Calculated properties

We ran optB88-vdW//r2SCAN+rVV10 on the reaction MoCl5 → MoCl4* + Cl* at a full inhibitor layer of 1,2,4-triazole (bound by triazole → C2H3N3*; 2.7 per nm²) on bare W(110) (1.48 nm² cell) (remark: not checked against measurements; the inhibitors move aside, over an unknown barrier) and found that its adsorbed-product state energy with respect to the isolated reactants is -3.22 eV.